DFT results

orthorhombic ruthenium silicide (Ru5Si3) (space group Pbam, no. 55), (010)-oriented surface, half a plane of RuSi termination above Ru by r²SCAN -> surface energy σ 2.5 J/m2
FeCo3Ga2 (space group P-3m1), (10-11) surface, ending in 0.5 Co (out of 3 Co) over half a plane of Ga, 2.5 Co (out of 3 Co) and Fe2Ga by r²SCAN -> surface energy σ 2.3 J/m2
orthorhombic europium bismuth sulfide (EuBi2S4) (space group Pnma, no. 62), (001)-oriented surface, S termination above BiS by r²SCAN -> surface energy σ 0.5 J/m2
orthorhombic SrSbF5 (space group Pbcm, no. 57), (100)-oriented surface, 2 F termination above Sb by r²SCAN -> surface energy σ 0.3 J/m2
tetragonal Ruddlesden-Popper Hf2Sr3O7, (110)-oriented surface, half a plane of O termination above Sr3Hf2O3 by r²SCAN -> surface energy σ 1.1 J/m2
orthorhombic ZrGe (zirconium monogermanide) (space group Pnma, no. 62), (100)-oriented surface, Ge termination above Zr by r²SCAN -> surface energy σ 2.1 J/m2
trigonal hafnium titanium nitride (Hf2Ti3N4) (space group P-3m1, no. 164), (10-10)-oriented surface, Hf (out of HfTiN) termination above TiN (out of HfTiN) and TiN2 by r²SCAN -> surface energy σ 2.6 J/m2
Pr3NbO4Cl6 (space group P63/m), (10-10) surface, ending in Cl over Cl by r²SCAN -> surface energy σ 0.3 J/m2
monoclinic SbAsSe3 (space group P21/m, no. 11), (012)-oriented surface, half a plane of Se termination above As by r2SCAN+rVV10 -> surface energy σ 0.2 J/m2
ThCr2Si2-type Ni2PrAs2 (space group I4/mmm, no. 139), (101)-oriented surface, As termination above Ni by r²SCAN -> surface energy σ 1.1 J/m2
tetragonal mercury cadmium selenide (HgCdSe2) (space group I-42d, no. 122), (102)-oriented surface, HgCdSe2 termination above HgCdSe2 by r2SCAN+rVV10 -> surface energy σ 0.4 J/m2
orthorhombic AuTe2Cl (space group Cmcm, no. 63), (010)-oriented surface, Cl termination above 2 Te by r2SCAN+rVV10 -> surface energy σ 0.3 J/m2
tetragonal Li2CaGeO4 (lithium calcium germanate) (space group I-42m, no. 121), (001)-oriented surface, half a plane of Li termination above 2 O by r²SCAN -> surface energy σ 0.9 J/m2
cubic niobium indium antimonide (Nb6InSb) (space group Pm-3, no. 200), (100)-oriented surface, half a plane of Nb2Sb termination above Nb by r²SCAN -> surface energy σ 2.1 J/m2
cubic Sc2CuAu intermetallic (space group Fm-3m, no. 225), (110)-oriented surface, Sc2CuAu termination above Sc2CuAu by r²SCAN -> surface energy σ 1.3 J/m2
Cd(H2PO3)2·H2O (space group P-1), (20-1) surface, ending in O (out of HO) over H (out of HO) and CdH2PO3 by r2SCAN+rVV10 -> surface energy σ 0.5 J/m2